Au5Ni2 (I4/mmm), at 2 GPa
functional: optPBE-vdW
net magnetization: 0.11 μ_B/atom

Sn2CoLi4S7 (#5)
functional: DFT-PBEsol
net magnetization: 0.21 μ_B/atom

ZnMn2TiO6 (R3), +1.5% biaxial strain in the (0001) plane, other dimensions held
functional: DFT (r2SCAN)
net magnetization: 0.20 μ_B/atom

Co5W (#65)
functional: DFT (r2SCAN)
net magnetization: 0.94 μ_B/atom

InMoMg2O6 (#146), +2% biaxial strain in the (0001) plane, other dimensions held
functional: DFT-PBEsol
net magnetization: 0.10 μ_B/atom

C10H24N2NiO6 (#5), at 2 GPa
functional: hybrid DFT (HSE06)
net magnetization: 0.05 μ_B/atom

Mn2KF7 (#65)
functional: MGGAC
net magnetization: 0.80 μ_B/atom

CoAg2GeSe4 (#31)
functional: HISS
remark: not the ground state
net magnetization: 0.38 μ_B/atom